First-principles data

We ran r²SCAN+D4+SOC on Cu₂InPSe₄ [I-42m, No. 121] (remark: doubtful: the gap is so narrow that the bands may be inverted) and found that its hole mass (harmonic mean over directions) is 2.076 m_e.
When CdCu$_{2}$SiO$_{4}$ [#12] is calculated with r2SCAN (remark: doubtful), the hole mass (harmonic mean over directions) is 1.960 m_e.
We ran r²SCAN+D3(BJ) on Bi$_{4}$Se$_{3}$O$_{4}$ [#38] (remark: doubtful) and found that its hole mass (harmonic mean over directions) is 0.461 m_e.
When Li$_{2}$Na$_{2}$SSe [#99] is calculated with r²SCAN+rVV10 (remark: doubtful), the hole mass (harmonic mean over directions) is 0.733 m_e.
We ran PBEsol on GaNaGeO$_{4}$ [#82] and found that its hole mass (harmonic mean over directions) is 2.679 m_e, its shear modulus (Hill average) is 23.07 GPa, its Young's modulus (Hill average) is 59.59 GPa, its elastic constant C11 is 90.82 GPa and its elastic constant C12 is 32.62 GPa.
We ran r2SCAN on SrHN [#63] and found that its hole mass (harmonic mean over directions) is 0.611 m_e.
We ran LDA on Bi$_{3}$Sc$_{2}$Sb$_{3}$S$_{12}$ [#146] and found that its hole mass (harmonic mean over directions) is 0.860 m_e and its energy of mixing from ScBi3S6 and ScSb3S6 in the R-3 structure is 0.075 meV/atom.
When YInN2 [Pmn21] is calculated with PBEsol (remark: doubtful), the hole mass (harmonic mean over directions) is 1.192 m_e.